Calculated properties

Formula & Symmetry & System & Method & Remark & Result \\
\hline
CaCrTi(PO4)3 & R3c & (11-26) surface & r²SCAN+U & perhaps lowered by a distortion & surface energy 1.00 J/m² \\
triclinic Na2UW2O10 & P-1, triclinic & - & DFT-r2SCAN & - & bulk modulus 60 GPa \\
Sr3PdAs2 & Pnma & interstitial Ag & r²SCAN+rVV10, against HSE06's band edges & - & defect's donor level, below the conduction-band bottom 0.14 eV; defect's deepest level, from the nearer band edge 0.14 eV \\
Cu16Mg7FeO32 & P1 & - & DFT-HSE06 & the magnetic order is undecided & largest atomic moment 3.75 μB; magnetisation 0.07 T \\
trigonal Ir3Si2 & P-3m1, trigonal & - & DFT (LDA) & - & volume 13.8 Å³ per atom \\
layered perovskite Ca3Ti2O7 & - & - & DFT-r2SCAN & - & depth of the self-trapped electron's level 0.73 eV; electron self-trapping energy 0.05 eV; self-trapping energy of an electron on a metal or metalloid 0.05 eV \\
La3Mg4Si4 & Immm & - & DFT-r2SCAN & - & formation energy -0.51 eV per atom \\
monoclinic Mg4FeO5 & C2/m, monoclinic & - & r²SCAN+U & - & theoretical band gap 2.43 eV \\
orthorhombic Os16Ga48O & Fmmm, orthorhombic & ISPIN = 1 & DFT-r2SCAN & - & formation energy -0.30 eV per atom \\
Y2SbSe & Pmmn & - & DFT-r2SCAN & - & bulk modulus 71 GPa \\
Ba4Pt & P2/m & - & r²SCAN+rVV10 & the magnetic order is undecided & largest atomic moment 0.02 μB; magnetisation 0.02 T; size of the spin polarisation at Fermi level 11 % \\
tetragonal CuCd2AlS4 & I-42m, tetragonal & (112) slab & DFT-r2SCAN & - & surface energy 0.65 J/m² \\
orthorhombic NaSi2N3 & Cmc21, orthorhombic & - & the study of doping limits (r²SCAN, against HSE06's band edges) & - & n-type doping limit below the conduction-band bottom 1.62 eV; p-type doping limit above the valence-band top -0.19 eV \\
orthorhombic ScTi2Sn & Cmcm, orthorhombic & - & r²SCAN+rVV10 & - & magnetic moment 0.00 μB per atom \\
monoclinic Co15GeB16 & Cm, monoclinic & - & DFT-r2SCAN & - & bulk modulus 306 GPa \\
trigonal AgBi4Te7 & P-3m1, trigonal & (0001) slab & the study of adsorption in HSE06+D4 (starting from r²SCAN+D4's structures) & - & adsorption energy of CO by HSE06+D4 -0.10 eV \\
monoclinic LaAg4In3(SeO4)8 & C2/m, monoclinic & (20-1) slab & DFT-r2SCAN & - & surface energy 0.29 J/m² \\
NaRhSe2 & P-3m1 & - & r²SCAN+rVV10 & - & volume 20.1 Å³ per atom \\
Y27GaB53 & P-6m2 & - & DFT-r2SCAN & - & density 5.07 g/cm³; energy above competing phases 20 meV/atom; cohesive energy 6.08 eV/atom; states at Fermi level 0.29 per eV per atom \\
monoclinic InHf6N3 & P21/m, monoclinic & (30-1) slab & DFT-PBEsol & - & work function 4.01 eV \\
BaSrNiWO6 & F-43m & - & r²SCAN+U+rVV10 & - & shear modulus 84 GPa; Young's modulus 214 GPa \\
orthorhombic SrPtSn & Pnma, orthorhombic & - & DFT-r2SCAN & - & bulk modulus 77 GPa \\
tetragonal La5PdSe4 & I4/m, tetragonal & - & DFT-r2SCAN & - & density 6.49 g/cm³; energy above competing phases 27 meV/atom; cohesive energy 5.33 eV/atom; states at Fermi level 0.73 per eV per atom \\
rhombohedral RbBiTe2 & R-3m, rhombohedral & - & r²SCAN+rVV10 & - & magnetic moment 0.00 μB per atom \\